DFT results

When Mg2HfSiO6 (R3, no. 146) is calculated with GGA-PBE, the density ρ is 5.701 g/cm³, the mean distance to the closest neighbouring atom is 1.895 angstrom, the lattice parameter along the a axis is 5.091 angstrom, the cell parameter along the c axis is 13.67 angstrom and the ⟨d⟩ from the Hf site to its 6 NNs is 2.094 angstrom.
When Cr3Si-type trimolybdenum silicide (-2% equibiaxial strain in (110)) is calculated with GGA-PBEsol (remark: doubtful), the density of electronic states g(E) within roughly 0.2 eV on either side of the Fermi level is 0.398 states/eV per atom.